DFT results

Compound & Functional & Remark & Relative energy E$_{rel}$ (bulk P42/mnm rutile = 0) [meV per cation] \\
\hline
bulk anatase (I41/amd) TiO2 & LDA on r2SCAN+rVV10 geometries & not checked against measurements; these methods wrongly put other TiO2 phases below rutile & -35.8 \\